First-principles data

Cr1 Mn1 O6 Sn1 in P42nm; HSE06; calculated minimum direct band gap 2.30 eV; calculated energy gap including spin-orbit interaction 2.21 eV
As2 La2 O2 Pd1 Ti1 in P-4m2; r2SCAN; conduction-band effective mass 3.70 m_0
As4 Hf1 Sr2 Y1 in P2/m; r²SCAN+rVV10; resistivity–mean free path product along the worst axis 52.5 ×10⁻¹⁶ Ω m²
Tl3Nd2DySe6 in C2/m; HSE06 (remark: 4f levels left out); calculated electronic band gap 1.7 eV
Mg3PdCu2 in P-3m1; r2SCAN; interband contribution to ε2 at 0.5 eV 32; interband contribution to ε2 at 0.75 eV 32; interband contribution to ε2 at 1 eV 11; interband contribution to ε2 at 1.25 eV 6.8; interband contribution to ε2 at 1.5 eV 7.1; interband contribution to ε2 at 2 eV 11
Cd4 O1 S3 in Pmn21; r2SCAN; elastic constant C11 92.7 GPa; elastic constant C12 60.6 GPa; elastic constant C13 54.3 GPa; elastic constant C22 93.3 GPa; elastic constant C23 54.5 GPa; elastic constant C33 100 GPa
As1 La4 N2 Sb2 in C2/m; r²SCAN+rVV10; unscreened plasma energy of the conduction electrons 1.81 eV; lowest unscreened intraband plasma energy over electric-field directions 0.70 eV; lowest bulk plasmon energy 12.19 eV; solar energy absorption of an opaque layer 71 %; VLT (10 nm film) 60 %; hyperbolic bandwidth 0.51 eV
C2 Si1 Sn1 Zr4 in P-6m2; r2SCAN; real part ε1 of the complex permittivity for 633 nm light 2.3; ε″(633 nm) 17
CaZrNbIr2 in I-4m2; r2SCAN; average interband ε₂ between 800 and 2500 nm 27
C1 Hf1 In1 V1 in P63mc; r²SCAN + SOC; m_orb(V) for M ∥ c -0.009 Bohr magnetons; m_orb(V) for M ∥ a -0.024 Bohr magnetons
Ge2 Na1 Pt5 in Immm; r2SCAN; Pt 5d electron count per atom (filled states) 9.0; DOS-weighted average of E − EF over occupied Pt 5d states -3.49 eV; Ge 4s electron count per atom (filled states) 1.5; DOS-weighted average of E − EF over occupied Ge 4s states -9.64 eV; Ge 4p electron count per atom (filled states) 2.8; DOS-weighted average of E − EF over occupied Ge 4p states -4.84 eV
Ca2 Pd4 Si3 Zn1 in P-4m2; r2SCAN; interband contribution to ε2 at 0.5 eV 85; interband contribution to ε2 at 0.75 eV 54; interband contribution to ε2 at 1 eV 31; interband contribution to ε2 at 1.25 eV 19; interband contribution to ε2 at 1.5 eV 17; interband contribution to ε2 at 2 eV 11
Mn3 Sc2 W1 in C2/m; r2SCAN; avg. Bader charge (Sc) 1.46 e; avg. Bader charge (W) -1.29 e; avg. Bader charge (Mn) -0.54 e
Al2 B1 Ca1 Ru2 in P4/mmm; r2SCAN; interband contribution to ε2 at 3 eV 9.7; interband contribution to ε2 at 5 eV 8.0
Cd1 O6 Rb2 Se2 in R-3m; r2SCAN; density of states effective mass for electrons 0.78 m_0; electron effective density of states (Nc) at 300 K 1.7e+19 per cm³; energy distance from the lowest conduction band to the next 0.65 eV; effective mass of a hole (m*h) 12 m_0; valence band DOS mass 19 m_0; effective DOS Nv (T = 300 K) 2.1e+21 per cm³
Am1 Cu1 S2 in P21/c; r2SCAN; site-resolved magnetic moment (Cu) -0.09 Bohr magnetons; site-resolved magnetic moment (Am) 5.96 Bohr magnetons
Zr3V4Fe2 in P-1; r2SCAN; elastic constant C24 10.3 GPa; elastic constant C25 -4.9 GPa; elastic constant C26 -1.9 GPa; elastic constant C34 -4.7 GPa; elastic constant C35 3.2 GPa; elastic constant C36 4.9 GPa
Ca1 F4 Zn1 in Cmc21; r2SCAN; density of states effective mass for electrons 0.58 m_0; electron effective density of states (Nc) at 300 K 1.1e+19 per cm³; energy distance from the lowest conduction band to the next 2.63 eV; effective mass of a hole (m*h) 3.3 m_0; valence band DOS mass 11 m_0; effective DOS Nv (T = 300 K) 9.1e+20 per cm³
Fe1 N1 Ni1 in P4/mmm; r2SCAN; Js 1.15 T; spin polarization at EF -24 %
Ti2RhIr in Cmcm; r2SCAN; density of electronic states at εF 0.42 per eV per atom
Au5 Ga1 Mg1 in P4/mmm; r2SCAN; ωp 7.77 eV; rms band velocity at the Fermi level 12.1 ×10⁵ m/s; resistivity–mean free path product (ρλ) 10.3 ×10⁻¹⁶ Ω m²; lowest plasma frequency ωp 7.75 eV; maximum plasma frequency 7.82 eV; product of resistivity and electron mean free path along the most favourable axis 10.2 ×10⁻¹⁶ Ω m²
Pd4 Ru1 Zn5 in Pmmm; r2SCAN; volume scaling exponent of the magnetic moment 1.90; bulk modulus B 166 GPa
Ag4AuGa4 in I4/mmm; r2SCAN; interband contribution to ε2 at 0.5 eV 164; interband contribution to ε2 at 0.75 eV 88; interband contribution to ε2 at 1 eV 60; interband contribution to ε2 at 1.25 eV 49; interband contribution to ε2 at 1.5 eV 42; interband contribution to ε2 at 2 eV 21
Au7 Ca2 in Cmcm; r2SCAN; ⟨V_Bader⟩(Ca) 13.4 Å^3; ⟨V_Bader⟩(Au) 22.0 Å^3